With DFT (r2SCAN), we obtain for Y2NiPdGe [Imm2] a volumetric mass density of 7.138 g/cm3, a nearest-neighbor distance averaged over all atoms of 2.646 angstrom, a unit cell dimension a of 4.249 angstrom, a lattice parameter b of 8.359 angstrom, a c of 5.444 angstrom and an average Ge-site bond length (4 nearest neighbors) of 2.565 angstrom.